Simulation summary

Compound	Space group	Method	Remark	m<sub>h</sub>* (harmonic average over directions) [m_0]
tetragonal Li<sub>8</sub>O<sub>3</sub>S	P-42m, No. 111	PBEsol	-	1.570
tetragonal ScInN<sub>2</sub>	P4/mmm, No. 123	PBEsol	doubtful	0.508